First-principles data

Vacancy-mediated Cd diffusion in Ni2Al3 (#164) (substitutional on the Al site, paired with V_Al) was studied in DFT-r2SCAN (remark: in the lowest pair an atom of Ni has filled the Al vacancy and left its own site empty), where its Bader charge on Cd in the most stable configuration equals -0.02 e, its μ(Cd) in the lowest-energy state equals 0 μB, its relaxation volume in the lowest-energy state equals -2.7 Å3, its closest Cd-Ni contact in the lowest-energy structure equals 2.61 angstrom and its closest Cd-Al contact in the lowest-energy structure equals 2.79 angstrom.